CuNiZn2S8 (P-1) / r2SCAN / average bond length from Cu to its 6 closest atoms: 2.457 Å
LaCu3Ni2 (Cmmm) / PBEsol / average bond length from Cu to its 6 closest atoms: 2.465 Å
Cu2AgTaS2Te2 (P2) / PBE / average bond length from Cu to its 6 closest atoms: 2.629 Å / average bond length from Ag to its 6 closest atoms: 2.843 Å